Simulation summary

According to r2SCAN molecular dynamics, a primary knock-on tungsten atom in WS2 (2H polytype, 6 S bonds, 150-atom cell, 0 K, lattice relaxed with r2SCAN+rVV10, recoil direction [-1 0.52 0.48 0.11], 36° from a bond, straight path passing 0.9 Å from the W atom 3.0 Å ahead) has a peak kinetic energy of the most energetic secondary recoil for a primary recoil of 6.91 eV of 1.0 eV, a peak kinetic energy of the most energetic secondary recoil for a primary recoil of 11.9 eV of 1.7 eV, a peak kinetic energy of the most energetic secondary recoil for a primary recoil of 17.2 eV of 3.3 eV, a peak kinetic energy of the most energetic secondary recoil for a primary recoil of 20.6 eV of 4.8 eV, a peak kinetic energy of the most energetic secondary recoil for a primary recoil of 24.8 eV of 6.8 eV and a peak kinetic energy of the most energetic secondary recoil for a primary recoil of 29.7 eV of 9.0 eV.
At the r2SCAN molecular dynamics level, a primary knock-on silicon atom in SiO2 (α-quartz type, 4-fold O coordination, 180 atoms per supercell, 0 K, knock-on about 3° off [10-10], at 50° to the vector to a bonded atom, aimed 1.0 Å wide of the O atom 4.0 Å downrange) shows a peak kinetic energy of the most energetic secondary recoil for a primary recoil of 11.9 eV of 1.3 eV, a peak kinetic energy of the most energetic secondary recoil for a primary recoil of 14.3 eV of 2.8 eV, a peak kinetic energy of the most energetic secondary recoil for a primary recoil of 17.2 eV of 2.1 eV, a peak kinetic energy of the most energetic secondary recoil for a primary recoil of 20.6 eV of 2.5 eV, a peak kinetic energy of the most energetic secondary recoil for a primary recoil of 24.8 eV of 2.8 eV and a peak kinetic energy of the most energetic secondary recoil for a primary recoil of 29.7 eV of 2.2 eV.
At the r2SCAN molecular dynamics level, a primary knock-on boron atom in BN (h-BN structure, bonded to 3 N, 192-atom cell, 0 K, r2SCAN+rVV10 lattice parameters, PKA direction [-0.54 -0.46 1 0.4] in four-index notation, 43° off-bond, 0.8 Å impact parameter on the B atom 5.0 Å ahead) shows a peak kinetic energy of the most energetic secondary recoil for a primary recoil of 11.9 eV of 1.5 eV, a peak kinetic energy of the most energetic secondary recoil for a primary recoil of 14.3 eV of 1.5 eV, a peak kinetic energy of the most energetic secondary recoil for a primary recoil of 17.2 eV of 1.6 eV, a peak kinetic energy of the most energetic secondary recoil for a primary recoil of 20.6 eV of 2.1 eV, a peak kinetic energy of the most energetic secondary recoil for a primary recoil of 24.8 eV of 2.5 eV and a peak kinetic energy of the most energetic secondary recoil for a primary recoil of 29.7 eV of 2.2 eV.